Within rev-vdW-DF2, the band of the antisymmetric Ag-N stretch of N bonded to two Ag and two C (mixed with the torsion of CH3 bonded to N; skeletal bend at N bonded to two Ag and two C; one mode per cell) at the reacting site after the step SiMe3(NMe2) → SiMe3* + NMe2* on bare Ag(111) (1.2 nm² cell) (remark: not checked against measurements; the product may have lower forms) is found to have an IR band intensity per simulation cell (electric field along the surface normal) of 0.0 km/mol.
outward migration of atomic hydrogen at the aluminum-terminated (110) surface of Al<sub>3</sub>Ta (1.4 H atoms/nm², from its most stable site 2.15 to 5 Å deep to that up to 2.15 Å deep) was studied in rev-vdW-DF2 (remark: not checked against measurements), where its overall electronic energy barrier (w/o ZPVE) equals 0.34 eV, its zero-point energy correction to the barrier equals 0 eV and its attempt frequency at 300 °C equals 7.4e+12 s⁻¹.
the gas-phase protolysis TiHCpCl2 + H2 → TiH2CpCl + HCl was studied in CCSD(T)//ωB97X-D3(BJ) (remark: the same calculation in ωB97M-V missed its lab check on transition metals' reaction enthalpies), where its ΔH of reaction at 298 K equals 184.6 kJ/mol.
Co (P6<sub>3</sub>/mmc) (in tension along [10-11], other stresses relaxed) was studied in r2SCAN meta-GGA, where its true tensile stress σ at ε = 6.2% equals 8.19 GPa, its true tensile stress σ at ε = 6.6% equals 8.06 GPa and its true tensile stress σ at ε = 6.9% equals 7.87 GPa.
A C atom (in C6H17HfN3; bonded to 2 H and N, and to N of the surface) of reacted Hf(NMe2)4 (split into C6H17HfN3 (on N and Si), H (on N) and C2H6N (on Si)) on bare β-Si<sub>3</sub>N<sub>4</sub> (10-10) surface (coverage 0.76 per nm²) was studied in PBEsol ΔSCF on r²SCAN+rVV10 geometries (remark: not checked against measurements; other products may be lower), where its carbon 1s core-electron binding-energy shift relative to C bonded to 3 H and N in gaseous Hf(NMe2)4, averaged over 8 such atoms equals 1.39 eV.
The vacancy-Sb pair (V<sub>Ge</sub>–Sb<sub>Ge</sub>) in rutile GeO<sub>2</sub> (P4<sub>2</sub>/mnm) (charge -2, spin 1/2, about C1 symmetry, nucleus: Ge with 6 O at 1.87 to 1.94 Å, 3.27 Å from the atom with the most spin) was studied in HSE06 hybrid DFT (remark: the isotropic part lacks core polarization), where its smallest-magnitude principal value of the ⁷³Ge hyperfine tensor equals 1.27 MHz, its intermediate-magnitude principal value of the ⁷³Ge hyperfine tensor equals 1.48 MHz and its germanium-73 hyperfine interaction along the principal axis of strongest coupling equals 1.53 MHz.
Within r2SCAN meta-GGA, an O atom (bonded to 2 In and 1 Ga; 3.26 Å from the defect) at interstitial H (charge +1; as a hydroxyl; nearest metals In at 2.5 Å, In at 2.7 Å, In at 2.9 Å, In at 3.2 Å and In at 3.3 Å) in non-crystalline In-Ga oxide of metal composition In:Ga = 3:1 (remark: such values missed their lab check; a learned potential made the glass) is found to have a ¹⁷O NMR quadrupolar coupling parameter C_Q of 4.38 MHz and an EFG tensor asymmetry of 0.68.
An O atom (bonded to 2 Ga and 1 Zn at 1.88 to 1.99 Å) in non-crystalline Ga-Zn oxide of metal composition Ga:Zn = 2:1 (defect-free, quenched sample 7) was studied in LAK on r²SCAN geometries (remark: such values missed their lab check; a learned potential made the glass), where its ¹⁷O NMR quadrupolar coupling parameter C_Q equals 2.58 MHz.
The band of the symmetric C-H stretch of CH3 bonded to Ge (one mode per cell) at the reacting site before the step CH3* + H* → CH4(g) (at two bonded surface atoms (Ge-CH3 and Ge-H)) on Si(110) covered with hydrogen except at the reacting site (1.3 nm² cell) was studied in DFT (PBEsol), where its bond length averaged over the stretching bonds equals 1.101 Å.
A Zn atom (bonded to 4 O; 2.90 Å from the defect) at interstitial H (charge -1; as a hydroxyl; nearest metals Zn at 2.3 Å, Zn at 2.3 Å, Zn at 2.6 Å, In at 2.6 Å and In at 2.6 Å) in amorphous In-Zn oxide (In:Zn = 1:5) was studied in r2SCAN meta-GGA (remark: not checked against measurements; a learned potential made the glass; metals trap two of the electrons, and in HSE06 such forms are almost never as stable as charge +1; without the cell's charged background, about 0.2 eV higher per unit of positive charge; with the core hole its sign may differ), where its initial-state contribution to the Zn 1s binding energy shift from the average over Zn atoms in the defect-free film equals 0.19 eV and its Zn 1s BE shift (initial state only, same atom, defective minus pristine) equals 0.22 eV.
Within LDA on r²SCAN+rVV10 geometries, an isolated slab with 6 metal-atom layers built from bulk P42/nmc Hf<sub>0.5</sub>Zr<sub>0.5</sub>O<sub>2</sub> in the (101) orientation (indexed on a 3.6 × 3.6 × 5.2 Å cell, Hf and Zr in alternate planes, with 2 H2O taken up on each face, doped with 2 N for O and 1 O vacancy per 45 Å² cell, dopants in the outermost cation layer at the face with the higher vacuum level before doping) (remark: not checked against measurements) is found to have an energy to dissolve nitrogen, consuming NH<sub>3</sub> and producing H<sub>2</sub>O of 1.439 eV per N.
Within LAK on r²SCAN geometries, an O atom (neighbours Zn at 1.95 Å (which has 2 O), Zn at 2.06 Å (4 O), In at 2.23 Å (6 O), In at 2.28 Å (6 O); 3.77 Å from the defect) at an O vacancy holding one H (charge 0; as H on metal; the missing O was bonded to 1 In and 2 Zn; nearest metals Zn at 1.9 Å, In at 2.2 Å, Zn at 2.2 Å, In at 2.8 Å and Zn at 3.1 Å) in amorphous In-Ga-Zn oxide (In:Ga:Zn = 2:1:3) (remark: a learned potential made the glass; it may ionize in a larger cell; this form is never the stable one in HSE06) is found to have a s-orbital spin population in the atom's PAW sphere of 0.007 electrons and an α minus β p-electron population in the atom's PAW sphere of 0.055 electrons.
A recoiling F atom in AlF<sub>3</sub> (α-AlF3 structure, bonded to 2 Al, 176-atom cell at 0 K, kicked about 3° off [-1010], 78° from pointing at a bonded neighbour, on a line that passes 0.2 Å from the F atom 3.4 Å ahead, one trajectory after a recoil of 20.6 eV) was studied in r²SCAN molecular dynamics, where its instantaneous KE of the primary recoil (t = 3.11 fs) equals 19.82 eV, its instantaneous KE of the primary recoil (t = 4.67 fs) equals 19.01 eV, its instantaneous KE of the primary recoil (t = 6.25 fs) equals 17.98 eV, its instantaneous KE of the primary recoil (t = 9.51 fs) equals 15.49 eV, its instantaneous KE of the primary recoil (t = 13.91 fs) equals 11.04 eV and its instantaneous KE of the primary recoil (t = 20.28 fs) equals 1.69 eV.
Within r²SCAN+rVV10, EtSH adsorbed on GaN(0001), with three F for every four top Ga atoms (coverage 0.95 per nm², intact) (remark: the slab has an unscreened polarization field; a bond of the surface opens) is found to have a length of the shortest adsorbate-to-surface S-Ga bond of 2.36 Å, a shortest H···F hydrogen-bond distance (adsorbate S-H donor) of 2.00 Å, a largest-magnitude change in S-H bond length on adsorption (signed) of 0.018 Å and a largest-magnitude change in S-C bond length on adsorption (signed) of 0.014 Å.
Within PW6B95-D3(BJ)//ωB97X-D3(BJ), the gas-phase insertion reaction of SiHCl with RhCl3 giving Rh(SiHCl2)Cl2 (remark: the same calculation in ωB97M-V missed its lab check on transition metals' reaction enthalpies; a ground state's spin is unsure) is found to have a ΔH of reaction at 298 K of -371.5 kJ/mol.
Fe replacing Hf in HfSiO<sub>4</sub> (I4<sub>1</sub>/amd) (charge +1, spin 7/2, about C1 symmetry, nucleus: O with 1 Si at 1.66 Å and 1 Hf at 2.13 Å, 2.82 Å from the atom with the most spin) was studied in HSE06 hybrid DFT, where its net p-electron spin within the atom's projector augmented-wave sphere equals 0.589 electrons.
Cl replacing O in Cu<sub>2</sub>O (Pn-3m) (net spin 1 μB at charge 0 and 0 μB at charge -1, in a metastable form at charge -1) was studied in r2SCAN meta-GGA (remark: it has rearranged away from the named sites; one charge is never the lowest (negative U); from an extrapolated curve; such barriers missed their lab check, and real ones can be far lower), where its classical hole capture barrier at charge -1 from the configuration coordinate diagram equals 0.59 eV.
Within HSE06 on r²SCAN geometries, a Ga atom (bonded to 5 O; to 4 O without the defect; 2.74 Å from the defect) at an O vacancy with one H 6.0 Å away (charge -1; as H on metal; the missing O was bonded to 1 In and 2 Ga; the metals nearest to the vacant site are In at 2.0 Å, Zn at 2.3 Å, Ga at 2.5 Å, Ga at 3.0 Å and In at 3.1 Å) in amorphous In-Ga-Zn oxide (In:Ga:Zn = 2:3:1) (remark: such values missed their lab check; a learned potential made the glass; it may ionize in a larger cell; metals trap two of the electrons, and in HSE06 such forms are almost never as stable as charge +1) is found to have a ⁷¹Ga quadrupole coupling C_Q (eQV_zz/h) of 7.6 MHz.
The band of the O-H stretch of weakly hydrogen-bonded OH bonded to Si (one mode per cell) at the reacting site after the step O-H* + HfCl4 → O-HfCl3* + HCl on α-cristobalite SiO<sub>2</sub>(101) with a trimethylsiloxy grafting density of 2.4 nm⁻² and 2.4 OH groups per nm² (1.6 nm² cell) was studied in r²SCAN+rVV10 (remark: such values missed their lab check in r2SCAN+rVV10; one of several forms of this termination; the product may have lower forms; rough for a hydrogen-bonded group), where its anharmonicity-corrected wavenumber (Morse model) equals 3615 cm-1.
Within DD-r²SCAN + one-dimensional multiphonon theory with HSE06 coupling, Ni on Ti's site in tetragonal SrTiO3 (I4/mcm) (net spin 1 μB at charge -1 and 2 μB at charge -2) (remark: one charge is never the lowest (negative U); the carrier changes its orbital on the way; depends on the cell's size; may include a distortion of the host itself; from an extrapolated curve; other routes probably dominate; such values missed their lab check badly, and real capture can be far faster) is found to have a direct multiphonon hole capture cross-section at 300 K, charge state -2 of 3.2e-15 cm².
HI* dissociation into H* and I* on CH<sub>2</sub>CHCH<sub>2</sub>-covered Rh(111) (CH<sub>2</sub>CHCH<sub>2</sub> coverage 3.0 nm⁻²) (1.01 nm² cell) was studied in optB88-vdW//rev-vdW-DF2 (remark: not checked against measurements; an adsorbed state may be short-lived), where its reaction energy at infinite separation of the adsorbed species equals -1.94 eV.
The reaction Si-H + CH3OH → Si-OCH3 + H2 of one molecule with one Si-H bond in H<sub>12</sub>Si<sub>108</sub> model of a-Si:H with 10% H (at one 1.5 Å bond picked for a low transition state, with the attacked Si bonded to H at 1.50, Si at 2.35, Si at 2.45 and Si at 2.49 Å, and the leaving H to 1 Si) was studied in rev-vdW-DF2 on r²SCAN+rVV10 geometries (remark: not checked against measurements; a learned potential made the glass; some cells of the glass have a lower form; counted from a lower form of the glass), where its insertion energy of the intact molecule from the gas phase to a site beside the bond in the empty glass equals -0.42 eV.
Within r²SCAN+rVV10//rev-vdW-DF2, the reaction CH3CHO* → CH3CO* + H* on Al/Cu-terminated η2-CuAl(001) (axes b < c < a) (remark: the same calculation in rev-vdW-DF2 missed its lab check) is found to have a forward activation barrier from the adsorbed reactant of 0.67 eV and an E<sub>TS</sub> − E(gas-phase reactant) of -1.29 eV.
gaseous LaH(tBu)2 (name: bis(tert-butyl)hydridolanthanum) was studied in binary-encounter-Bethe (BEB) theory on G0W0 levels//ωB97X-D3(BJ) (remark: not checked against measurements), where its electron-impact total ionization cross section (TICS) at 8 eV equals 0.482 Å², its electron-impact total ionization cross section (TICS) at 10 eV equals 2.30 Å², its electron-impact total ionization cross section (TICS) at 12 eV equals 4.02 Å², its electron-impact total ionization cross section (TICS) at 15 eV equals 7.60 Å², its electron-impact total ionization cross section (TICS) at 20 eV equals 14.7 Å² and its electron-impact total ionization cross section (TICS) at 30 eV equals 24.2 Å².
Interstitial Pt in ZrSiO4 (I41/amd) was studied in HSE06 hybrid DFT (remark: a lower state may be missing; spin-orbit coupling matters here, and is left out; less sure for a partly filled d or f shell; a charge may not be stable; the host's gap may be too narrow; this method missed its lab check), where its charge-state transition level (4+/3+) referenced to the VBM equals 1.44 eV, its charge-state transition level (4+/3+) under the CBM equals 5.01 eV, its charge-state transition level (3+/2+) referenced to the VBM equals 1.56 eV, its charge-state transition level (3+/2+) under the CBM equals 4.90 eV, its charge-state transition level (2+/+) referenced to the VBM equals 3.01 eV and its charge-state transition level (2+/+) under the CBM equals 3.45 eV.
Within DFT (PBEsol), a coherent, periodic (110) multilayer of perovskite-phase BaTiO<sub>3</sub> and CaTiO<sub>3</sub> (1 and 1 cation planes in turn, stress-free, space group Amm2, pseudocubic axes a ≤ b) (remark: not checked against measurements; functionals give different forms of the perovskite cell; the cell is polar, so this may be a frozen ferroelectric's response) is found to have a polarization P from ionic displacements and formal charges of 56.2 μC/cm².
The reaction SiH4 → SiH3* + H* (dissociative adsorption) on Al(111) clean surface (1.10 nm² cell) was studied in r²SCAN+rVV10, where its R(Si-H) in the transition-state geometry, bond broken equals 1.80 Å and its lower bound on the imaginary frequency of the transition state equals 176 cm-1.
Within RPBE, N at the [1-10] Σ19 (116) symmetric tilt grain boundary in bcc W (one solute atom per 0.62 nm²) (remark: the same calculation in r2SCAN missed its lab check) is found to have an E<sub>seg</sub> at the most stable segregation site, relative to an interstitial site in bulk W (negative if bound) of -2.57 eV.
Within r²SCAN+rVV10, a single Pt adatom on bare TiC(100) (unreacted with the surface) (remark: this method missed its lab check) is found to have an atomic binding energy to the surface, referenced to the atom in vacuum (positive if bound) of 4.85 eV.
The Zr-Zn pair (Zr<sub>Ga</sub>–Zn<sub>Ga</sub>) in monoclinic Ga<sub>2</sub>O<sub>3</sub> (charge +1, spin 1/2, on the Ga site with 4 O at a mean 1.84 Å and the Ga site with 6 O at a mean 2.00 Å, about C1 symmetry, nucleus: Zr with 6 O at 1.97 to 2.21 Å, part of the defect, 4.67 Å from the atom with the most spin) was studied in PBEsol on HSE06 geometries, where its ⁹¹Zr quadrupole coupling constant C<sub>Q</sub> equals -42.6 MHz and its Voronoi spin population of the atom equals 0.000 electrons.
An O atom (neighbours Ga at 1.91 Å (which has 3 O), Zn at 1.94 Å (4 O), Zn at 2.00 Å (4 O), Zn at 2.00 Å (3 O); 2.5 Å from the defect) at an O vacancy holding one H (charge +1; as H on metal; the missing O was bonded to 1 Ga and 3 Zn; nearest metals Ga at 1.7 Å, Zn at 2.2 Å, Zn at 2.3 Å, Zn at 2.6 Å and Zn at 3.4 Å) in non-crystalline Ga-Zn oxide of metal composition Ga:Zn = 1:2 was studied in r²SCAN ΔSCF (remark: not checked against measurements; a learned potential made the glass; without the cell's charged background, about 0.2 eV higher per unit of positive charge), where its core-electron binding energy shift ΔCEBE of O 1s from the O mean in the defect-free film equals 0.25 eV.
Within optB88-vdW//rev-vdW-DF2, the reaction CH2NH* → CH2N* + H* on Al-terminated Ni2Al3(10-11) (remark: the same calculation in rev-vdW-DF2 missed its lab check; the surface itself rearranges) is found to have a forward activation barrier from the adsorbed reactant of 1.60 eV and an E<sub>TS</sub> − E(gas-phase reactant) of -1.08 eV.